First-principles data

According to HSE06 on r2SCAN geometries, an O atom (bonded to 1 In and 2 Ga; 3.97 Å from the defect) at an O vacancy holding one H (charge -1; as H on metal; the missing O was bonded to 1 In and 2 Zn; nearest metals Zn at 1.9 Å, In at 2.4 Å, Zn at 2.8 Å, Ga at 3.2 Å and Ga at 3.4 Å) in amorphous InGaZnO4 of low density (5.24 g/cm³) (remark: such values missed their lab check; a learned potential made the glass; metals trap two of the electrons, and in HSE06 such forms are almost never as stable as charge +1) has a quadrupole coupling C_Q of ¹⁷O of 5.66 MHz. According to HSE06 on r2SCAN geometries, an O atom (bonded to 1 In and 3 Zn; 3.11 Å from the defect) at an O vacancy (charge +2; the missing O was bonded to 4 In; nearest metals In at 1.7 Å, In at 2.1 Å, In at 2.3 Å, In at 2.5 Å and Zn at 3.2 Å) in amorphous In-Ga-Zn oxide (In:Ga:Zn = 5:1:6) (remark: such values missed their lab check; a learned potential made the glass; includes a lasting rearrangement of the glass) has a quadrupole coupling C_Q of ¹⁷O of 3.81 MHz. At the LAK on r2SCAN geometries level, an O atom (bonded to 3 Ga; 3.49 Å from the defect) at an O vacancy (charge +2; the missing O was bonded to 3 Ga; nearest metals Ga at 1.7 Å, Ga at 2.0 Å, Ga at 2.0 Å, Ga at 3.0 Å and Ga at 3.5 Å) in non-crystalline Ga2O3 (remark: such values missed their lab check; a learned potential made the glass; includes a lasting rearrangement of the glass) shows a quadrupole coupling C_Q of ¹⁷O of 5.48 MHz.